Mg2GeSiN4 in Pc, Ga substituting for Si, 1 in 4 by PBE -> net spin moment of the cell 0.937 μB, largest spin moment on one atom 0.125 μB
NiPd in R-3m, In_Pd, dopant: In, 12.5% by PBE (remark: doubtful) -> net spin moment of the cell 6.513 μB
ordered In0.5Al1.5O3 in R3, Cd_In, substituted fraction x = 1/4 by PBE -> net spin moment of the cell 1 μB, largest spin moment on one atom 0.100 μB
half-Heusler NiScSb, neutral Sc_Ni, 24-atom host supercell by PBEsol (remark: doubtful) -> net spin moment of the cell 0.371 μB, largest spin moment on one atom 0.050 μB
ordered Cd0.5Hg0.5Te in R3m, Sb_Te (next to 3 Cd and 1 Hg), substituted fraction x = 1/14 by LDA (remark: doubtful) -> net spin moment of the cell 0.003 μB, largest spin moment on one atom 0.001 μB
ordered Sn1.5Ge1.5N4 in R-3m, Al_Ge (4-fold site), substituted fraction x = 1/6 by PBEsol (remark: doubtful) -> net spin moment of the cell 0.906 μB
cubic barium zirconate, neutral V_O, 40-atom host supercell by SCAN (remark: doubtful) -> net spin moment of the cell 0.250 μB, largest spin moment on one atom 0.018 μB
Li4AgCl5 in R-3m, Hg substituting for Li (site 2 of 2), 1 in 12 by revPBE (remark: doubtful) -> net spin moment of the cell 0.005 μB, largest spin moment on one atom 0.002 μB
VZrF6 in I4/mmm, neutral F_i, 32-atom host supercell by PBEsol (remark: doubtful) -> net spin moment of the cell 0.420 μB, largest spin moment on one atom 2.019 μB
Al5GaAs6 in Cm, Pb_Al (site 4 of 5), dopant: Pb, 6.67% by r2SCAN (remark: doubtful) -> net spin moment of the cell 0.499 μB, largest spin moment on one atom 0.043 μB
ordered SnS1.25Se0.5Te0.25 in Cm, As_Se, substituted fraction x = 1/4 by r²SCAN+rVV10 (remark: doubtful) -> net spin moment of the cell 0.333 μB, largest spin moment on one atom 0.097 μB
ZnNaAs in P4/nmm, Pb_Zn, substituted fraction x = 1/8 by r2SCAN -> net spin moment of the cell 0.074 μB, largest spin moment on one atom 0.009 μB
LiH2N in C2, neutral Li vacancy (14-fold site), 32-atom cell by revPBE -> net spin moment of the cell 1 μB, largest spin moment on one atom 0.227 μB
MgKSb in P6_3mc, Ge_Sb, substituted fraction x = 1/8 by PBE (remark: doubtful: the moment doesn't fit the electron count, so bands are partly filled on this k-mesh) -> net spin moment of the cell 0.556 μB, largest spin moment on one atom 0.304 μB
ordered In0.2Ga0.8P in Cm, neutral V_Ga (site 3 of 4), 30-atom host supercell by PBE (remark: doubtful) -> net spin moment of the cell 0.997 μB
zinc-blende InSb in F-43m, neutral Sb vacancy, 32-atom cell by PBE (remark: doubtful) -> net spin moment of the cell 0.222 μB, largest spin moment on one atom 0.018 μB